Calculated properties

monoclinic zirconia, lanthanum–niobium complex (La_Zr–Nb_Zr), charge +1, spin 1/2, about C1 symmetry, nucleus: Zr with 7 O at 2.01 to 2.50 Å, 2.21 Å from the atom with the most spin
functional: DD-PBE0 on HSE06 geometries
remark: a lower, rearranged state exists; the isotropic part is numerically unsure by about 3 MHz; the isotropic part lacks core polarization
a_iso(⁹¹Zr): 15.0 MHz